r2SCAN+rVV10 with HSE06 band edges gives Pt(100) on NaErS$_{2}$(10$\bar{1}$4) (remark: this method failed a lab check: a barrier's change between two metals on one substrate; 4f levels left out) a Φ$_{Bn}$ of 1.28 eV and a Φ$_{Bp}$ of 1.85 eV.
r2SCAN+rVV10 with HSE06 band edges gives TiAl(110) on Ba$_{2}$NF(10$\bar{1}$4) (remark: this method failed a lab check: a barrier's change between two metals on one substrate) a Φ$_{Bn}$ of 0.0241 eV and a Φ$_{Bp}$ of 1.81 eV.
r2SCAN+rVV10 with HSE06 band edges predicts that Cu$_{2}$SnTe$_{3}$(101) on hexagonal BN(0001) (remark: this method failed a lab check: a barrier's change between two metals on one substrate) has a Φ$_{Bn}$ of 3.13 eV and a Φ$_{Bp}$ of 2.39 eV.
r2SCAN+rVV10 with HSE06 band edges predicts that Sb$_{2}$Te(0001) on As$_{2}$Te$_{3}$(001) (remark: this method failed a lab check: a barrier's change between two metals on one substrate) has a Φ$_{Bn}$ of 0.369 eV and a Φ$_{Bp}$ of 0.296 eV.
r2SCAN+rVV10 with HSE06 band edges predicts that TiN(100) on FeGa$_{3}$(101), fit 2 (remark: this method failed a lab check: a barrier's change between two metals on one substrate) has a Φ$_{Bn}$ of 0.340 eV and a Φ$_{Bp}$ of 0.581 eV.
r2SCAN+rVV10 with HSE06 band edges gives Ti(10$\bar{1}$0) on AlP(110), fit 3 (remark: this method failed a lab check: a barrier's change between two metals on one substrate) a Φ$_{Bn}$ of 0.505 eV and a Φ$_{Bp}$ of 1.76 eV.
r2SCAN with HSE06 band edges predicts that a ZrSi$_{2}$/Si(001) stack has a Φ$_{Bn}$ of 0.330 eV and a Φ$_{Bp}$ of 0.789 eV. Experiment gives ZrSi2 on Si a Schottky barrier for electrons of 0.55 eV and a Schottky barrier for holes of 0.55 eV (p-type).
r2SCAN+rVV10 with HSE06 band edges gives Pm-3m TmTl(110) on P4mm PbTiO3(100) (remark: this method failed a lab check: a barrier's change between two metals on one substrate; 4f levels left out) a Φ$_{Bn}$ of 0.134 eV and a Φ$_{Bp}$ of 2.72 eV.
r2SCAN+rVV10 with HSE06 band edges gives R-3 Mo3Te4(10-11) on P2/c ScNbO4(010) (remark: this method failed a lab check: a barrier's change between two metals on one substrate) a Φ$_{Bn}$ of 1.78 eV and a Φ$_{Bp}$ of 3.36 eV.
r2SCAN+rVV10 with HSE06 band edges gives the Sb(0001)/Sc$_{2}$O$_{3}$(110) interface a Φ$_{Bn}$ of 3.08 eV.
r2SCAN with HSE06 band edges predicts that a Pt$_{2}$Si/InGaAs$_{2}$(001) stack (remark: this method failed a lab check: a barrier's change between two contacts on one III–V crystal; this method failed a lab check: a barrier's change between two nitrides or other such compounds on Si or Ge) has a Φ$_{Bn}$ of 0.154 eV and a Φ$_{Bp}$ of 0.365 eV.
r2SCAN+rVV10 with HSE06 band edges predicts that Fm-3m Pt(100) on P4/mbm KAlF4(001) (remark: this method failed a lab check: a barrier's change between two metals on one substrate) has a Φ$_{Bn}$ of 6.91 eV and a Φ$_{Bp}$ of 2.79 eV.
r2SCAN+rVV10 with HSE06 band edges predicts that Re(10$\bar{1}$0) on La$_{2}$Si$_{2}$O$_{7}$(001) (remark: this method failed a lab check: a barrier's change between two metals on one substrate) has a Φ$_{Bn}$ of 3.20 eV and a Φ$_{Bp}$ of 3.75 eV.
r2SCAN with HSE06 band edges gives an YSb/SiGe(110) stack (remark: this method failed a lab check: a barrier's change between two nitrides or other such compounds on Si or Ge) a Φ$_{Bn}$ of 0.819 eV and a Φ$_{Bp}$ of 0.216 eV.
r2SCAN+rVV10 with HSE06 band edges predicts that the In(101)/CaZrO$_{3}$(001) interface has a Φ$_{Bn}$ of 1.61 eV.
r2SCAN+rVV10 with HSE06 band edges gives the Ir(111)/Hf-terminated SrHfO$_{3}$(101) interface a Φ$_{Bn}$ of 3.14 eV.